When the band of the Mo-O stretch of OH bonded to Mo (mixed with the torsion of OH bonded to Mo; 2 modes per cell) at the reacting site after the step O-MoOCl3* + H2O → O-MoOCl2(OH)* + HCl (earlier: MoOCl4 binds at O-H and loses Cl as HCl) on OH-terminated α-cristobalite SiO2(101) with 4.9 single Si-OH groups per nm² (A_cell = 1.6 nm²) is calculated with PBEsol (remark: the product may have lower forms), the avg. bond length (stretching bonds) is 1.816 angstrom.

We ran LAK on r2SCAN geometries on an O atom (neighbours Ga at 1.88 Å (which has 4 O), Ga at 1.96 Å (4 O), Zn at 2.15 Å (3 O), In at 2.16 Å (5 O); 2.33 Å from the defect) at an O vacancy (charge 0; the missing O was bonded to 2 In, 1 Ga and 1 Zn; nearest metals Zn at 1.7 Å, Ga at 2.0 Å, In at 2.4 Å, In at 2.6 Å and Ga at 3.2 Å) in amorphous phase of In-Ga-Zn-O with 4:1:1 cation stoichiometry (remark: such values missed their lab check; a learned potential made the glass) and found that its oxygen-17 quadrupolar coupling C_Q is 2.46 MHz and its η (EFG) is 0.35.

We ran PBEsol on a Hf–vacancy defect pair (Hf_Ga–V_Ga) in gallium(III) arsenide (lowest-energy state along the hop path) (remark: a rival form or path lies close; the same calculation in r2SCAN missed its lab check) and found that its relaxation volume at charge -2, Fermi level at the top of the valence band is -9.7 Å^3 and its relaxation volume at charge -2, Fermi level at the bottom of the conduction band is -43.9 Å^3.

When solid Ga2(C5H9O2)2(C4H9)4 (C5H9O2 has SMILES [O-]CC1CCCO1, C4H9 has SMILES [CH2-]C(C)C) (molecular crystal, P-1, Z = 1 per primitive cell, hypothetical packing taken from the Al analogue) is calculated with rev-vdW-DF2, the density is 1.305 g/cm3 and the lowest optical phonon frequency at Γ is 27 cm⁻¹.

When an In atom (with a share of the trapped electrons; neighbours O at 2.11, 2.12 and 2.14 Å; H at 2.25 Å; nearest metal In at 2.87 Å; 1.47 Å from the defect) at an O vacancy with one H 2.3 Å away (charge -1; as H on metal; the missing O was bonded to 3 In; the metals nearest to the vacant site are In at 1.5 Å, In at 1.9 Å, In at 2.3 Å, In at 3.1 Å and In at 3.5 Å) in amorphous phase of In-Ga-Zn-O with 10:1:1 cation stoichiometry is calculated with r2SCAN ΔSCF (remark: not checked against measurements; a learned potential made the glass; it may ionize in a larger cell; metals trap two of the electrons, and in HSE06 such forms are almost never as stable as charge +1; without the cell's charged background, about 0.2 eV higher per unit of positive charge), the XPS chemical shift ΔE_b of the In 3d level relative to its mean in the defect-free film is -0.22 eV.

When an O atom (neighbours Ga at 1.80 Å (which has 4 O), Zn at 1.92 Å (4 O), Ga at 1.93 Å (5 O)) in amorphous Ga-Zn-O with Ga:Zn = 5:1 (non-defective cell, melt-quench realization 6, spectrum broadened by 1 eV, photon energies calibrated using the experimental ZnO peak) is calculated with LAK with a full core hole on r2SCAN geometries (remark: such values missed their lab check; a learned potential made the glass), the oxygen K-edge photoabsorption onset (defined by σ reaching 0.25 Mb) is 532.75 eV, the E_centroid (O K-edge XAS, 528–548 eV) is 538.97 eV, the 1st peak energy in O K-XANES (of 3 peaks) is 534.7 eV, the energy of the 2nd of 3 maxima in the oxygen K-edge X-ray absorption spectrum is 536.5 eV and the O K-edge photoabsorption peak location (no. 3 of 3) is 543.9 eV.

We ran optB88-vdW//rev-vdW-DF2 on SiH3Cl on C6H6-covered C54 TiSi2(111) (Si-terminated, initially 1.7 C6H6/nm²) (lateral cell area: 1.82 nm²) (remark: the same calculation in rev-vdW-DF2 missed its lab check on clean surfaces; a pose with a barely broken bond is lower; an adsorbed state may be short-lived) and found that its adsorption energy (negative values indicate binding) is -0.52 eV.

When substitutional Ag on the Ga site in gallium(III) nitride (charge 0, spin 1, about Cs symmetry, nucleus: Ga with 4 N at 1.94 to 1.95 Å, 1.94 Å from the atom with the most spin, mean of 2 alike, the lower in axial coupling's size of 2 such) is calculated with DD-PBE0 on HSE06 geometries, the e²qQ/h for ⁶⁹Ga is 8.28 MHz and the integrated spin magnetization in the atom's Voronoi volume is -0.002 electrons.